First-principles data

| Formula | Case | Method | Remark | Top optical phonon [cm⁻¹] | experiment |
|---|---|---|---|---|---|
| rhombohedral bismuth(III) telluride | under uniaxial strain of +3% in the [11-20] direction, other dimensions fixed | r2SCAN+D3(BJ) | without LO-TO splitting | 141 | unstrained Bi2Te3 (R-3m): highest zone-centre phonon = 134 cm⁻¹ (single crystal, 298 K, A1g Raman mode, bulk, Raman spectroscopy) |